DFT results

| Formula | Symmetry | Method | Result |
|---|---|---|---|
| Ta4MoS10 | Cm | r2SCAN+rVV10 | barrier height for layer gliding 1.68 meV/Å^2; energy barrier for interlayer sliding at the more resistant gap if two exist 1.68 meV/Å^2 |
| YInSe3 | Cmc21 | r2SCAN+rVV10 | barrier height for layer gliding 3.14 meV/Å^2 |